3C-SiC in F-43m, interstitial As, charge +1, 2 unpaired electrons by HSE06 (partly with r²SCAN force constants) + T-matrix (remark: not checked against measurements; the defect's scattering is probably a little low; a weak resonance can come from the cell's size; leaves out scattering by the defect's spin or reorientation; rough, as a distortion around the defect is nearly unstable) -> frequency of resonant phonon scattering 4.0 THz